Calculated properties

* Ba2Zn3In4Sn [P-4m2, tetragonal]: r²SCAN density of states within about 0.4 eV of the Fermi energy 0.370 states/eV per atom
* Ga5AlSn [P4/mmm], neutral C interstitial, 28-atom cell: PBEsol density of states within about 0.4 eV of the Fermi energy 0.428 states/eV per atom
* Y3Cu9Al2 [C2/m, monoclinic]: HSE06 density of states within about 0.4 eV of the Fermi energy 0.421 states/eV per atom
* Hf6C5O [C2/m, monoclinic]: HSEsol density of states within about 0.4 eV of the Fermi energy 0.160 states/eV per atom